Calculated properties

Compound & Space group & Method & Remark & Energy of mixing from AlAsO4 and AlPO4 in the I-4 structure [meV/atom] \\
\hline
Al$_{2}$AsPO$_{8}$ & I$\bar{4}$, #82 & revTPSS & doubtful: it includes the strain energy of another functional's geometry & 1.763 \\